DFT results

| Compound | System | Functional | Remark | Result |
|---|---|---|---|---|
| a shorted capacitor of wurtzite AlN (0001) between TaC(110) electrodes | 8 cation planes thick, rock-salt TaC strained to fit the film, abrupt single-domain model, planes counted from the interface that the polarization points away from | r2SCAN+rVV10 | not checked against measurements; an electrode reconstructed | mean net Bader charge on the cations of cation layer 7 2.40 e; mean net Bader charge on the cations of cation layer 8 2.26 e |
| (001)-oriented monoclinic HfO2 after surface hydroxylation (7.6 × 10¹⁴ OH/cm² in bridging sites) | C atom (in C12H29N3Ta; bonded to N and 3 C) of the adsorbed product of the step O-H* + Ta(NtBu)(NEt2)3 → O-Ta(NtBu)(NEt2)2* + HNEt2, coverage 0.95 per nm² | r2SCAN+rVV10 | the product may have lower forms | d_C-N 1.44 Å; bonded C–C distance 1.54 Å; vertical offset Δz from the highest non-H atom of the pre-adsorption surface 2.8 Å |